Calculated properties

Within r²SCAN+rVV10, a film of Pd(100) [Fm-3m] on ScAlCO(01-12) [R-3m] (remark: this method failed a lab check: work of separation) is found to have a work of separation W_sep of 2.15 J m-2.
Within r²SCAN+rVV10, P-3m1 La2O2S(0001) on F-43m GaAs(111)A, fit 2 is found to have a work of separation W_sep of 1.20 J m-2, a smallest cross-interface atomic separation of 2.02 Å and an interfacial dipole of -1.54 eV.
a film of Al(111) [Fm-3m] on Cu2SnTe3(101) [Imm2] was studied in r²SCAN+rVV10, where its work of separation W_sep equals 1.12 J m-2, its smallest cross-interface atomic separation equals 2.54 Å and its contact potential difference equals -0.318 eV.
Within r²SCAN+rVV10, a film of Ba2OTe(001) [P4/nmm] on CaGe2O5(10-1) [P-1] is found to have a work of separation W_sep of 0.707 J m-2, a smallest cross-interface atomic separation of 2.58 Å and an interfacial dipole of 0.141 eV.
Within r²SCAN+rVV10, Pca21 HfO2(210) on R-3 MgTiO3(01-12), fit 2 is found to have a work of separation W_sep of 2.06 J m-2, a smallest cross-interface atomic separation of 1.89 Å and an interfacial dipole of 0.431 eV.
a film of TbMg(100) [Pm-3m] on CrB(111) [Cmcm] was studied in r²SCAN+rVV10, where its work of separation W_sep equals 3.30 J m-2, its smallest cross-interface atomic separation equals 2.46 Å and its contact potential difference equals -2.22 eV.
Within r²SCAN+rVV10, a film of Ta(110) [Im-3m] on Ge(110) [Fd-3m] (remark: this method failed a lab check: work of separation) is found to have a work of separation W_sep of 3.29 J m-2.
Within r²SCAN+rVV10, a film of MnTe(10-12) [P63/mmc] on Cu2MgSiS4(110) [Pmn21] is found to have a work of separation W_sep of 0.417 J m-2, a smallest cross-interface atomic separation of 2.56 Å and an interfacial dipole of -0.230 eV.
a film of InN(0001)A [P63mc] on Pr2O2Se(0001) [P-3m1] was studied in r²SCAN+rVV10, where its work of separation W_sep equals 1.70 J m-2 and its smallest cross-interface atomic separation equals 2.10 Å.
a film of NbAu2(11-20) [P6/mmm] on CoB(210) [Pnma] was studied in r²SCAN+rVV10, where its work of separation W_sep equals 3.81 J m-2, its smallest cross-interface atomic separation equals 2.18 Å and its contact potential difference equals 0.00574 eV.
Within r²SCAN+rVV10, Pm-3n V3Sn(110) on Pm-3m ZrIr3(110) is found to have a work of separation W_sep of 7.21 J m-2, a smallest cross-interface atomic separation of 2.31 Å and a contact potential difference of -0.900 eV.
a film of SrSn(010) [Cmcm] on Zr2Ni(110) [I4/mcm] was studied in r²SCAN+rVV10, where its work of separation W_sep equals 1.62 J m-2, its smallest cross-interface atomic separation equals 3.18 Å and its contact potential difference equals -1.34 eV.
a film of La(110) [Fm-3m] on Rh(110) [Fm-3m], coincidence cell 3 was studied in r²SCAN+rVV10, where its work of separation W_sep equals 4.42 J m-2, its smallest cross-interface atomic separation equals 2.62 Å and its contact potential difference equals -1.55 eV.
Within r²SCAN+rVV10, Fm-3m ZrO2(111) on R-3m GeSb2Te4(0001) is found to have a work of separation W_sep of 0.359 J m-2, a smallest cross-interface atomic separation of 2.96 Å and an interfacial dipole of 0.209 eV.
P4/nmm NaMgAs(001) on P-4m2 AlInP2(100) [zincblende (110)] was studied in r²SCAN+rVV10, where its work of separation W_sep equals 0.366 J m-2, its smallest cross-interface atomic separation equals 2.71 Å and its interfacial dipole equals -1.45 eV.
Within r²SCAN+rVV10, P21/c SrNb2O6(010) on I-42d CuAlSe2(110) is found to have a work of separation W_sep of 0.715 J m-2, a smallest cross-interface atomic separation of 1.78 Å and an interfacial dipole of -1.12 eV.
Within r²SCAN+rVV10, Ni(111) on BeO(10−10) (wurtzite structure) (remark: this method failed a lab check: a work of adhesion's change between two substrates) is found to have a work of separation W_sep of 0.940 J m-2, a work of adhesion (limited to the metal's work of cohesion) of 0.944 J m-2 and an equilibrium contact angle of 128 °. In the lab, Ni on BeO shows a work of adhesion of 0.965 J/m² (liquid metal, sessile drop).
Within r²SCAN+rVV10, a film of TaN(100) [Fm-3m] on HfO2(100) [Pca21] (remark: this method failed a lab check: work of separation) is found to have a work of separation W_sep of 2.46 J m-2.
Within r²SCAN+rVV10, a film of ZnSnP2(100) [I-42d] on Ba2ZnO3(001) [C2/c] is found to have a work of separation W_sep of 0.913 J m-2, a smallest cross-interface atomic separation of 1.62 Å and an interfacial dipole of 1.80 eV.
Within r²SCAN+rVV10, a film of YCuS2(100) [Pnma] on BaO(100) [Fm-3m] is found to have a work of separation W_sep of 0.683 J m-2, a smallest cross-interface atomic separation of 2.05 Å and an interfacial dipole of 2.27 eV.
a film of Nb5Se4(110) [I4/m] on Al2TiO5(011) [Cmcm] was studied in r²SCAN+rVV10 (remark: this method failed a lab check: work of separation), where its work of separation W_sep equals 0.751 J m-2.
a film of Au(111) [Fm-3m] on Nb2GaC(0001) [P63/mmc] was studied in r²SCAN+rVV10, where its work of separation W_sep equals 4.17 J m-2, its smallest cross-interface atomic separation equals 2.68 Å and its contact potential difference equals 0.382 eV.
P4/mmm MnIr(101) on Pnma Ca2Sn(100), fit 2 was studied in r²SCAN+rVV10 (remark: this method failed a lab check: work of separation), where its work of separation W_sep equals 1.79 J m-2.
Within r²SCAN+rVV10, a film of ZrTe2(0001) [P-3m1] on Cu(100) [Fm-3m], coincidence cell 3 is found to have a work of separation W_sep of 1.15 J m-2, a smallest cross-interface atomic separation of 2.52 Å and a contact potential difference of 0.381 eV.